| Crystal | Space group | System | Theory | Remark | Result |
|---|---|---|---|---|---|
| O vacancy in the vicinity of the a-SiO2/a-HfO2 interface | - | 1.5 Å into the amorphous SiO2 from interface 1, total charge 0, reaction: the O vacancy + H2 → 2 H on its cations | RPBE + transition-state theory with a kT/h prefactor | one path at one site in one model; the H2 is bound to the site; not checked against measurements | log10 of the ZPE-corrected reverse rate constant in s⁻¹ at 125 °C 4.1; log10 of the ZPE-corrected reverse rate constant in s⁻¹ at 400 °C 7.9 |
| acidic hydrolysis of Si(OSiH3)(NH2)2-NHSiH3 (a SiON cluster model) at the Si-N bond by H3O⁺ in aqueous solution | - | 3 extra explicit H2O, [etchant] = 1 M, associative pathway | r2SCAN-D4/SMD//B3LYP-D4 | this method missed its lab check; the change with temperature is unreliable; probably overstates the barrier, as another protonated group would leave first; ωB97M-V's Si-N barriers are far below those from measured etch rates | log10 of the Eyring rate constant per bond (s⁻¹) at 80 °C and 1 M etchant 7.2; log10 of the Eyring rate constant per bond (s⁻¹) at 160 °C and 1 M etchant 7.9 |
| CuCl2 (001) | - | ligand transfer Cl* + Zn(C2H5)2 → C2H5* + ZnCl(C2H5), which hands C2H5 to a top Cu atom (originally bonded to 4 Cl), cell area 1.67 nm² | r2SCAN+rVV10 | this method missed its lab check on barriers; a barrierless path may exist; a higher saddle may lie on the way; a lower magnetic state may exist; a spin crossing wasn't calculated; its electronic state is in doubt; the product has a lower form | overall activation energy with desorption included, taken as the largest climb from any state to a later one 1.37 eV |
| C-type Y2O3 | - | interstitial hydrogen atom paired with yttrium-site aluminum, most favourable atomic arrangement for each defect charge | HSE06 | the pair may not be bound; not checked against measurements | ΔE_form at ε_vol = -1.5% (hydrostatic), q = -1, E_F at VBM -168 meV; ΔE_form at ε_vol = +1.5% (hydrostatic), q = -1, E_F at VBM 158 meV; strain-induced change in formation energy of the defect in charge state -1 with the Fermi level at the valence band maximum, most favourable orientation, (001) biaxial strain of -2% -276 meV; strain-induced change in formation energy of the defect in charge state -1 with the Fermi level at the valence band maximum, most favourable orientation, (001) biaxial strain of +2% 125 meV; change in defect formation energy at -1% strain under uniaxial stress along [110] for charge state -1, most favorable orientation, Fermi level at the VBM -85 meV; change in defect formation energy at +1% strain under uniaxial stress along [110] for charge state -1, most favorable orientation, Fermi level at the VBM 13 meV |
| adsorbate-free Mo(110) | - | reaction Et* → CH2=CH2* + H* (ligand's decomposition on a metal; following C2H6 → Et* + H), surface supercell of 1.12 nm² | rev-vdW-DF2//r2SCAN+rVV10 | - | activation barrier 0.29 eV; E_a,rev 0.34 eV |
| the reaction CH3NHCH* → CH3NHC* + H* on Ir(111) | - | - | r2SCAN+rVV10//rev-vdW-DF2 | not checked against measurements | ΔE_r (each adsorbed species calculated separately) -0.25 eV |
| cubic diamond (C) | - | substitutional copper atom, neutral charge state, spin magnetic moment 3 μ_B | r2SCAN | - | Cu displacement from the ideal lattice site 0.00 Å |
| a-ZrSiO4 | - | reaction Zr-O + H2O → Zr-OH + H-O of one molecule with one Zr-O bond, scission of a representative 2.12 Å bond, with 7 O around the attacked zirconium and 3 Zr around the leaving oxygen, whose other bonds lie 109° and 132° from it | PBE0-D3(BJ) on r2SCAN+rVV10 geometries | the same calculation in r2SCAN+rVV10 missed its lab check on reaction energies; a learned potential made the glass; other bonds change too; the search is unsure in glasses with a metal; the attacked bond doesn't fully break; includes a lasting rearrangement of the glass | reaction energy ΔE referenced to the isolated molecule and the bare glass, negative if favorable 0.19 eV |
| the aqueous equilibrium [Cu(C2H7NO)(H2O)]⁺ + C2H7NO ⇌ [Cu(C2H7NO)2]⁺ + H2O | - | ligand, in any protonation state: ethanolamine | PBE0-D3(BJ)/SMD//B3LYP-D4 with 12 explicit outer waters | the same calculation in ωB97M-V/SMD missed its lab check; the method's mean absolute error on like measurements is 2.2 log units | log10 of the association constant at 25 °C 5.9 |
| Cu | Fm-3m, #225 | H-N interstitial pair, separated by 3.57 Å, 1 host atom adjacent to both, 6 Cu around H, 6 Cu around N, 108-site supercell | r2SCAN | - | relaxation volume difference ΔΩ_rel (pair minus sum of isolated defects) 0.2 Å³; greatest distance moved by a host atom 0.14 Å; net Bader charge of hydrogen -0.27 e; closest H-Cu contact 1.68 Å; net Bader charge of nitrogen -1.21 e; closest N-Cu contact 1.90 Å |
| amorphous multicomponent oxide with In, Ga and Zn cations in a mole ratio of 5:1:6 | - | Zn atom (with a share of the trapped electrons; neighbours O at 1.97, 1.97 and 2.00 Å; nearest metal In at 2.56 Å; 2.48 Å from the defect) at an O vacancy holding one H (charge -1; as H on metal; the missing O was bonded to 2 In and 2 Zn; nearest metals Zn at 1.9 Å, In at 2.1 Å, In at 2.1 Å, Zn at 2.5 Å and In at 3.2 Å) | HSE06 on r2SCAN geometries | such values missed their lab check; a learned potential made the glass; it may ionize in a larger cell; metals trap two of the electrons, and in HSE06 such forms are almost never as stable as charge +1; the sign means little, as η is near 1 | electric quadrupole interaction constant C_Q(⁶⁷Zn) -12.8 MHz; electric field gradient asymmetry parameter 0.76 |
| intermediate complex on the reactant side of the transition state for the gas-phase insertion HfI4 + SiCl2 → Hf(SiCl2I)I3 | - | 2S+1 = 1 | ωB97X-D3(BJ) | - | d(Hf–I) for the bond broken by the reaction 2.81 Å; Mayer bond index of the Hf-I bond that the reaction cleaves 0.70; hafnium–silicon distance for the bond that the reaction forms 3.80 Å; Mayer bond order for the hafnium–silicon bond established in the course of the reaction 0.00; silicon–iodine distance for the bond that the reaction forms 2.69 Å; Mayer bond order for the silicon–iodine bond established in the course of the reaction 0.70 |
| TiN | Fm-3m, #225 | under [110] uniaxial compressive stress | RPBE | past the first instability in r2SCAN | compressive Cauchy stress at a compressive strain of 20% 116.0 GPa; compressive Cauchy stress at a compressive strain of 22% 123.0 GPa; compressive Cauchy stress at a compressive strain of 23% 124.5 GPa; compressive Cauchy stress at a compressive strain of 24% 125.9 GPa; compressive Cauchy stress at a compressive strain of 25.2% 129.1 GPa; compressive Cauchy stress at a compressive strain of 26% 128.0 GPa |
| Ru | P63/mmc, #194 | Hf dissolved | RPBE on r2SCAN geometries | the same calculation in r2SCAN missed its lab check on differences between solutes | equilibrium E_a for diffusion via vacancies, from the ground-state site 4.39 eV |
| underdense amorphous InGaZnO4 of density 4.75 g/cm³ | - | O atom (bonded to 1 In, 1 Ga and 1 Zn; 3.27 Å from the defect) at interstitial H (charge -1; as a hydroxyl; nearest metals Zn at 2.5 Å, In at 2.7 Å, In at 2.7 Å, Ga at 2.9 Å and Ga at 3.6 Å) | r2SCAN | such values missed their lab check; a learned potential made the glass; it may ionize in a larger cell; metals trap two of the electrons, and in HSE06 such forms are almost never as stable as charge +1 | nuclear quadrupole coupling constant C_Q of ¹⁷O -3.93 MHz; electric field gradient asymmetry parameter 0.26 |
| AlH(CH3)2Cl* → Al(CH3)2Cl* + H* step on the Al-terminated γ-TiAl(110) slab | - | - | r2SCAN+rVV10//rev-vdW-DF2 | this method puts whole depositions too far uphill; a bond is so stretched that an adsorbate may be little more than its pieces; the slab's lower magnetic state isn't used | ΔE_r (each adsorbed species calculated separately) -0.45 eV |
| Zr-substituted InGaZnO4 (R3m, 11.1% of the Zn sublattice, 1.4×10²¹ cm⁻³) | - | crystalline, Ga and Zn in distinct layers, ordered neutral dopants, lattice constants fixed at pristine r2SCAN values, SOC neglected | LAK on r2SCAN geometries | the same calculation in HSE06 missed its lab check | conductivity effective mass along c (pristine host, rigid-band model, same electron density) 0.957 m_0; m*_opt ⊥ c (undoped host, rigid bands, same n) 0.535 m_0 |
| Rh atom dissolved interstitially in amorphous Ni55W45 | - | initially placed in the largest voids and relaxed, averaged over sites | RPBE on r2SCAN geometries | the same calculation in r2SCAN missed its lab check; a learned potential made the glass; other atoms move most in some hops; some hops don't start from their lowest state; single hops understate the barrier to diffusion | minimum single-hop barrier 1.94 eV |
| aqueous Hf-O scission with HCl as the etching species (Hf(OH)3-OHf(OH)3 cluster for HfO2) | - | 3 more waters included explicitly, 1 mol dm⁻³ etchant with its components already associated, metal first takes up the new ligand | r2SCAN-D4/SMD//B3LYP-D4 | this method missed its lab check; the metal has fewer neighbors than in many solids, so may react far more easily than its film; the metal may hold too few waters; ωB97M-V's barriers on metals are below measured ones; forms with a further bridge, which can be much lower, were left out | ΔG‡(25 °C, largest rise from reactants or any earlier minimum) 49.6 kJ mol⁻¹; log10(k_Eyring/s⁻¹) per bond at 25 °C with 1 mol/L pre-associated etchant 4.1 |
| TiCl4 on Al-terminated Al3Ti(110) | - | - | detailed balance with unit sticking on RPBE//rev-vdW-DF2 | the same calculation in rev-vdW-DF2 missed its lab check on binding energies | common logarithm of the desorption rate coefficient k_des in s⁻¹ at 200 °C 6.7; common logarithm of the desorption rate coefficient k_des in s⁻¹ at 300 °C 8.5; common logarithm of the desorption rate coefficient k_des in s⁻¹ at 400 °C 9.7 |
| clean tungsten (110) surface | - | Mo(CO)6 adsorbed, supercell area of 1.13 nm² | rev-vdW-DF2//r2SCAN+rVV10 | this method missed its lab check on desorption; the adsorbed molecule has a nearly broken bond | non-dissociative adsorption energy (negative if bound) -4.76 eV |
| perovskite-type SrTiO3 in which barium replaces 3 of the strontium atoms in 4 formula units | - | most stable configuration found, stress-free, Pm symmetry, pseudocubic setting (a ≤ b ≤ c) | r2SCAN+rVV10 | this method missed its lab check; a lower form of the perovskite cell exists; the cell is polar, so this may be a frozen ferroelectric's response; omits the quantum motion that keeps real SrTiO3 non-polar | soft-mode wavenumber along a 167 1/cm; soft phonon frequency for polarization along b 168 1/cm; c-axis soft-mode frequency 168 1/cm; ratio of the soft-mode dielectric strength to the ionic permittivity along a 0.46; fraction of the b-axis ionic permittivity due to the soft mode 0.20; relative contribution of the soft mode to the lattice dielectric constant along c 0.20 |
| alpha-Al | - | substitutional zinc atom | RPBE | the same calculation in PBEsol missed its lab check | defect relaxation volume -0.8 Å³; dE_f/dε for biaxial strain in the (111) plane, tension positive 4 meV/%; formation energy change per unit tensile strain under [100] uniaxial stress 1 meV/% |
| beta-Ga2O3 | C2/m | K migration by the interstitial mechanism, path: the lowest for long-range travel along one line, charge +1 | PBEsol | a rival form or path lies close; not checked against measurements | minimum eigenvalue of ΔP_ij = P_ij(saddle) − ⟨P_ij(ground state)⟩, averaged over orientations, P being the elastic dipole tensor (positive for expansion) -16.0 eV; ΔP_2 (ΔP_1 ≤ ΔP_2 ≤ ΔP_3), principal values of the saddle-point elastic dipole minus the orientation-averaged ground-state dipole, positive = expansive 5.6 eV; largest eigenvalue of ΔP_ij = P_ij(saddle) − ⟨P_ij(ground state)⟩ averaged over orientations (positive for lattice expansion) 7.8 eV |
| Al(CH3)2* + TaF5* → Al(CH3)2F* + TaF4* step on the (110) surface of Al3Ta with Al termination | - | - | RPBE//rev-vdW-DF2 | - | activation barrier from reactants adsorbed at infinite separation 0.12 eV |
| interstitial H at the coincidence interface of Al3Sc(111) with Si-terminated 3C-SiC(111) | - | one solute atom per 1.16 nm², matched at 4:13 surface cells, rotated by 13.9°, SiC strained by 4.1% and 4.1% | RPBE | the same calculation in r2SCAN missed its lab check; an idealized interface, with no sites tried inside the SiC; the conductor would break within itself first; includes a transfer of charge that parted faces wouldn't have | Rice-Wang embrittlement energy per solute atom, signed negative for embrittlers and positive for cohesion enhancers, solute ending up on the SiC fracture surface -1.39 eV |
| parallel bilayer of HfSe2 on ZrSe2 in AbC CaB stacking | - | site letters run upward, cations lowercase and anions uppercase, layers constrained to equal in-plane lattice constants | HSE06-D3(BJ) on r2SCAN+rVV10 geometries | not checked against measurements; sensitive to the layer spacing, which this method didn't relax | bilayer energy minus that of the AbC AbC stacking sequence 138.89 meV per unit cell |
| reaction Mo((CH3)3CN)2(CH3NCH2)(N(CH3)2)* → Mo((CH3)3CN)2(N(CH3)2)* + CH3NCH2* on Si-terminated tetragonal MoSi2(112) | - | - | rev-vdW-DF2 | this method missed its lab check | barrier height from the adsorbed reactant to the transition state 0.38 eV |
| an adlayer of Al(CH3) on Pt(111) | - | 1.29 nm² cell | rev-vdW-DF2 | - | work function Φ at 6.2 nm⁻² 4.41 eV; average Bader charge per adsorbate at a coverage of 6.2 nm⁻² 1.39 e; work function Φ at 7.8 nm⁻² 4.51 eV; average Bader charge per adsorbate at a coverage of 7.8 nm⁻² 1.40 e; work function Φ at 8.6 nm⁻² 4.51 eV; average Bader charge per adsorbate at a coverage of 8.6 nm⁻² 1.41 e |
| baddeleyite (ZrO2) | - | oxygen vacancy, 3-fold Zr-coordinated O site, mean distance 2.09 Å, total magnetic moment 0 μB for q = +2 and 1 μB for q = +1 | r2SCAN | the host also self-traps holes; such values missed their lab check | luminescence band width at 0 K for capture of a hole by the defect with charge +1 0.52 eV |
| carbon-doped oxide (SiCOH) with one CH3 for every three Si (amorphous Si30C10O55H30 model) | - | reaction Si-O + HCl → Si-Cl + H-O of one molecule with one Si-O bond, at a typical Si–O–Si linkage of 132°, breaking bond 1.62 Å, target Si bonded to 4 O, leaving O to 2 Si | r2SCAN on r2SCAN+rVV10 geometries | the same calculation in r2SCAN+rVV10 missed its lab check on reaction energies; the glass is a bond-switching model | reaction energy ΔE referenced to the isolated molecule and the bare glass, negative if favorable 0.85 eV |
| isolated neutral Ru–Hg diatomic system | - | lowest-energy electronic solution found, classical scattering integral over the repulsive part of the pair potential, energy as E_CM | scalar-relativistic PBE0 | not checked against measurements | transport cross section at 100 eV 5.48 Å²; transport cross section at 300 eV 3.54 Å²; transport cross section at 1000 eV 2.07 Å²; transport cross section at 3000 eV 1.17 Å² |